First-principles data

Q: What does DFT-PBE give for Cd₈Se₄Te₃S (space group #160)?
A: The E_mix (ref. Cd₂SeTe and Cd₂SeS, both R3m) is 7.259 meV per atom.